Calculations on rhombohedral Ag6TeF12 (R-3, No. 148) with r2SCAN meta-GGA (remark: metallic, and in good metals electrons carry most of the heat) yield a ratio of bulk to shear moduli (K/G) of 5.56, a compressional wave velocity of 3.58 km/s, a shear wave velocity of 1.36 km/s, an average sound speed v_avg of 1.54 km/s, a Debye temperature TD of 184 K and a minimal lattice thermal conductivity (k_min) of 0.56 W/(m K).

Calculations on monoclinic Mg6Se5S (C2/m, No. 12) with HSE06 hybrid DFT yield a calculated energy band gap of 2.78 eV.

With r2SCAN meta-GGA, we obtain for tetragonal intermetallic Pd6AuSn (P4/mmm, No. 123) a n(Pd 4d) per atom summed over filled states of 9.4, an occupied Pd 4d band centre relative to EF of -2.49 eV, a n(Au 5d) per atom summed over filled states of 9.7, an occupied Au 5d band centre relative to EF of -4.14 eV, a n(Sn 5s) per atom summed over filled states of 1.3 and an occupied Sn 5s band centre relative to EF of -8.19 eV.

Calculations on tetragonal intermetallic MgRh2Al2 (P4/mbm, No. 127) with r2SCAN meta-GGA yield a L* (CIELAB colour) of 78, an a* of 1, a colour coordinate b* of 3 and a CIELAB chroma of 3.